DFT results

1. UPt4B (P6/mmm): DFT-HSE06 (remark: doubtful: the cells may be in different spin or electronic states, so their differences needn't come from the stated change) density of states within about 0.4 eV of the Fermi energy 0.319 states/eV per atom, spin polarisation in the vicinity of the Fermi level 13.17 %, maximum site-projected spin moment 2.059 Bohr magnetons